Simulation summary

Calculations on an O atom (bonded to 1 In and 2 Zn; 3.10 Å from the defect) at interstitial H (charge +1; as a hydroxyl; nearest metals Zn at 2.4 Å, Zn at 2.5 Å, Zn at 2.5 Å, In at 2.7 Å and Ga at 2.9 Å) in amorphous-phase InGaZnO₄ with HSE06 on r2SCAN geometries (remark: such values missed their lab check; a learned potential made the glass) yield a ¹⁷O C_Q of 5.24 MHz.